{"formula": "wurtzite ZnO", "sg": "P63mc", "case": "Cu on Zn's site next to a vacancy of Zn, charge -1, spin 1, about Cs symmetry, nucleus: Zn with 4 O at 1.96 to 2.01 Å, 3.28 Å from the atom with the most spin, mean of 2 alike", "xc": "DD-PBE0 on HSE06 geometries", "CQ(⁶⁷Zn) [MHz]": 6.92, "Voronoi spin population of the atom [electrons]": 0.001}
{"formula": "monoclinic InGaZnO4 (indium gallium zinc oxide)", "sg": "P2/m, #10", "case": "tin replacing gallium paired with a native oxygen interstitial, Ga and Zn ordered in rows, charge 0, spin 1/2, about C1 symmetry, nucleus: Zn with 5 O at 1.94 to 2.14 Å, 2.14 Å from the atom with the most spin, mean of 2 alike", "xc": "PBEsol on HSE06 geometries", "remark": "this charge is never the stable one; the sign means little, as η is near 1", "CQ(⁶⁷Zn) [MHz]": -16.6}